First-principles data

We ran DFT (PBEsol) on Au3Ag2In2Sn3 (Pm) and found that its mean atomic volume is 22.0 Å3/atom.
We ran MACE-MPA-0+D3(BJ) (machine-learned potential) on monoclinic BiSbTe3 (P2_1/m, No. 11) ((001)-plane biaxial strain: -0.5%) and found that its mean atomic volume is 32.7 Å3/atom.